Calculated properties

r2SCAN+rVV10 predicts that an N atom (bonded to 2 H and 2 C) of intact adsorbed HNMe2 on TiN(111), with a full layer of O in the places of the next N, and H on one O in three (coverage 1.08 per nm²) (remark: an idealized termination; at best metastable, as a reacted form is lower) has a minimum N–H bond length of 1.01 Å, a max. N-H bond distance of 1.31 Å, a N–C bond length of 1.47 Å and a z − z(top heavy atom of the adsorbate-free surface) of 2.4 Å. r2SCAN+rVV10 gives a surface N atom (bonded to 2 H and Si, and to Hf of the adsorbate; donating an H bond to N; 0.1 Å above the adsorbate-free surface's top heavy atom; one of 2 alike) beside the adsorbed product of the step N-HfCl(NH2)2* + NH3 → N-Hf(NH2)3* + HCl (earlier: HfCl4 binds at N-H and loses Cl as HCl, then NH3 replaces the grafted group's Cl with NH2, releasing HCl (twice)) on β-Si3N4(0001) with 6.0 NH2 and 6.0 NH per nm² (coverage 0.67 per nm²) (remark: the product may have lower forms) a minimum N–H bond length of 1.01 Å, a max. N-H bond distance of 1.02 Å, a N–Si bond length of 1.76 Å, a nitrogen–hafnium bond distance to the adsorbate of 2.41 Å and a r(H···N) as hydrogen-bond donor of 2.07 Å. r2SCAN+rVV10 predicts that a surface N atom (bonded to 2 H and Al, and to Al of the adsorbate; accepting an H bond from N, donating 2 H bonds to N; 0.1 Å above the adsorbate-free surface's top heavy atom) beside intact adsorbed AlMe2Cl on AlN(0001) with three NH2 and one NH3 per four outermost Al atoms, one on each (coverage 1.00 × 10¹⁴ cm⁻²) (remark: the slab has an unscreened polarization field) has a minimum N–H bond length of 1.03 Å, a max. N-H bond distance of 1.05 Å, a N–Al bond length of 1.96 Å, a nitrogen–aluminum bond distance to the adsorbate of 2.03 Å, a length of the hydrogen bond accepted from nitrogen, measured between H and the acceptor of 2.37 Å and a shortest donated H···N hydrogen-bond length of 1.87 Å. r2SCAN+rVV10 gives an N atom (in C3H10N, which has no bond to the surface; bonded to 2 H and 2 C; donating 2 H bonds to O) of reacted HNEtMe (turned into C3H10N (with H from the slab, with no bond to the surface)) on hydroxylated α-quartz SiO2(0001) (9.7 geminal OH/nm²) (coverage 0.70 × 10¹⁴ cm⁻²) (remark: other products may be lower) a minimum N–H bond length of 1.03 Å, a max. N-H bond distance of 1.14 Å, a minimum N–C bond length of 1.47 Å, a max. N-C bond distance of 1.48 Å, a shortest donated H···O hydrogen-bond length of 1.36 Å and a z − z(top heavy atom of the adsorbate-free surface) of 1.8 Å. r2SCAN+rVV10 gives a surface N atom (bonded to 2 H and Si, and to B of the adsorbate; donating an H bond to N; 0.1 Å above the adsorbate-free surface's top heavy atom) beside intact adsorbed BCl3 on (2×1)-reconstructed Si(100) surface with one Si–NH2 and one Si–H per dimer, all Si–NH2 on the same side of the row (coverage 0.85 × 10¹⁴ cm⁻²) a minimum N–H bond length of 1.02 Å, a max. N-H bond distance of 1.04 Å, a N–Si bond length of 1.89 Å, a nitrogen–boron bond distance to the adsorbate of 1.58 Å and a r(H···N) as hydrogen-bond donor of 2.26 Å.